1. Li2BaTa2O7 [I4/mmm]: SCAN hole effective mass m_h* harmonically averaged over directions 1.471 m₀
2. Mg3Cd3SeTe5 [P3m1]: DFT (PBE) hole effective mass m_h* harmonically averaged over directions 0.311 m₀
3. zinc-blende GaAs [F-43m], -2.4% biaxial strain in the (001) plane: PBE+D2 hole effective mass m_h* harmonically averaged over directions 0.099 m₀, strain energy 10.75 meV per atom [observed: unstrained GaAs (zincblende, F-43m): hole mass 0.47 m_e (300 K)]
4. Cd4SnSiO8 [#10]: DFT (PBE) (remark: doubtful) hole effective mass m_h* harmonically averaged over directions 5.221 m₀
5. NbVO5 [#8], +1.5% biaxial strain in the (001) plane: DFT (PBEsol) hole effective mass m_h* harmonically averaged over directions 2.160 m₀, strain energy 5.989 meV per atom, average in-plane normal stress (+ tensile, − compressive) 4.872 GPa
6. Al2InGaO6 [#146], at 2 GPa: LAK (remark: doubtful) hole effective mass m_h* harmonically averaged over directions 1.986 m₀
7. WMoS3Se [#156], +2% biaxial strain in the (0001) plane: rev-vdW-DF2 hole effective mass m_h* harmonically averaged over directions 0.698 m₀, strain energy 11.47 meV per atom, average in-plane normal stress (+ tensile, − compressive) 4.956 GPa
8. Pb3Hf2TiO9 [#6]: r2SCAN meta-GGA (remark: doubtful) hole effective mass m_h* harmonically averaged over directions 0.576 m₀
9. CdMgSn2O6 [#146]: DFT (PBE) hole effective mass m_h* harmonically averaged over directions 2.360 m₀
10. K4SnO4 [#2]: DFT (PBEsol) (remark: doubtful) hole effective mass m_h* harmonically averaged over directions 4.180 m₀
11. RbCuO [I4/mmm]: mBJ (remark: doubtful) hole effective mass m_h* harmonically averaged over directions 1.831 m₀
12. Al3As2Sb [P3m1]: r2SCAN meta-GGA hole effective mass m_h* harmonically averaged over directions 0.257 m₀
13. ordered AlAs0.75Sb0.25 [#160], +2.4% biaxial strain in the (10-10) plane: mBJ hole effective mass m_h* harmonically averaged over directions 0.299 m₀
14. Cs2PbSe3 [C2/m]: DFT-LDA (remark: doubtful) hole effective mass m_h* harmonically averaged over directions 0.419 m₀
15. ordered AlAs0.5Sb0.5 [#31]: DFT-LDA hole effective mass m_h* harmonically averaged over directions 0.336 m₀, G_H 36.94 GPa, Young's modulus E in the Hill approximation 92.97 GPa, Hill-averaged Poisson ratio 0.258, empirical Vickers hardness estimate 5.578 GPa
16. Pb2CdAs2 [#36], +3% shear strain between [100] and [001]: DFT (PBE) (remark: doubtful) hole effective mass m_h* harmonically averaged over directions 0.214 m₀
17. LiCuCl2 [R-3m], at 12 GPa: PW91 hole effective mass m_h* harmonically averaged over directions 1.328 m₀
18. ordered Hf0.5Zr0.5S2 [#10], +2% biaxial strain in the (100) plane, other dimensions held: PBE+D3(BJ) hole effective mass m_h* harmonically averaged over directions 0.715 m₀, strain energy 8.697 meV per atom, average in-plane normal stress (+ tensile, − compressive) 3.080 GPa
19. La2ScAlO6 [#87]: r2SCAN meta-GGA hole effective mass m_h* harmonically averaged over directions 1.092 m₀
20. InGa3Se3S [#156], +1% biaxial strain in the (0001) plane: r2SCAN+rVV10 hole effective mass m_h* harmonically averaged over directions 0.314 m₀, strain energy 1.775 meV per atom, average in-plane normal stress (+ tensile, − compressive) 1.123 GPa
21. Mg2CdZn2S5 [#44]: r2SCAN meta-GGA hole effective mass m_h* harmonically averaged over directions 0.675 m₀
22. spinel MgSc2S4: rVV10 hole effective mass m_h* harmonically averaged over directions 0.557 m₀
23. TiO2(B), +0.8% biaxial strain in the (001) plane: DFT-LDA (remark: doubtful) hole effective mass m_h* harmonically averaged over directions 3.930 m₀ [observed: unstrained TiO2 (anatase, I41/amd): hole mass 0.8 m_e (298 K)]
24. GeSi2O6 [C2/c]: DFT (PBE) hole effective mass m_h* harmonically averaged over directions 2.243 m₀
25. Na2CaZnF6 [#123]: DFT (PBEsol) (remark: doubtful) hole effective mass m_h* harmonically averaged over directions 1.971 m₀
26. HfSnS4 [#74]: DFT (PBE) hole effective mass m_h* harmonically averaged over directions 0.464 m₀
27. ScCu3Al2O6 [#12]: r2SCAN meta-GGA (remark: doubtful) hole effective mass m_h* harmonically averaged over directions 3.268 m₀
28. Ba2TiSnO6 [#123]: DFT-LDA hole effective mass m_h* harmonically averaged over directions 1.305 m₀
29. YScGa4N6 [Cm]: DFT (PBEsol) (remark: doubtful) hole effective mass m_h* harmonically averaged over directions 1.459 m₀
30. Zn6SeTe5 [#156], +2% uniaxial strain along [1-100], other dimensions held: vdW-DF-cx hole effective mass m_h* harmonically averaged over directions 0.239 m₀, strain energy 2.912 meV per atom, uniaxial stress σ (positive in tension) 1.648 GPa
31. perovskite KZnF3 [Pm-3m], -2% uniaxial strain along [001]: PBE+D3 (remark: doubtful) hole effective mass m_h* harmonically averaged over directions 1.103 m₀
32. ordered AlP0.25As0.75 [#8]: PBEsol+D3(BJ) hole effective mass m_h* harmonically averaged over directions 0.314 m₀